HSE06 on r2SCAN+rVV10 geometries predicts that a vacuum-separated HfO2 (100) slab containing 6 cation planes and constructed from the non-centrosymmetric orthorhombic structure (space group Pca2_1) (P ∥ c, 2 × (O → NH) per face, 25 Å² cell) (remark: not checked against measurements) has a surface energy per unit area (mean of both faces, relative to the crystal and free NH3 and H2O at 0 K) of 2.80 J/m², an energy measured from bulk monoclinic (P21/c) and reservoirs of free NH3 and H2O at 0 K of 808.2 meV per cation, a ΔE_bulk of the parent phase relative to the m-phase (P21/c) of 72.4 meV per cation and a ΔE per O → NH substitution vs. the bare slab (NH3 in, H2O out, negative if favorable) of 1.005 eV.
LDA on r2SCAN+rVV10 geometries predicts that a free-standing (101) film of 4 cation layers cut from polar orthorhombic (Pca21) Hf0.5Zr0.5O2 (polar axis c, Hf and Zr in alternate planes, with 1 × (F⁻ added on the positive face and O replaced by F on the negative face) per 37 Å² cell) (remark: not checked against measurements) has a surface energy per unit area (mean of both faces, relative to the crystal and free HF and H2O at 0 K) of 1.17 J/m², an energy measured from bulk monoclinic (P21/c) and reservoirs of free HF and H2O at 0 K of 716.4 meV per cation, a ΔE_bulk of the parent phase relative to the m-phase (P21/c) of 43.3 meV per cation, a total-energy change from the pristine slab per charge pair introduced at the surfaces, with HF as reactant and H2O as product (negative = exothermic) of -3.420 eV and a vacuum level on the side the polarization points toward minus that on the opposite side of -0.87 eV.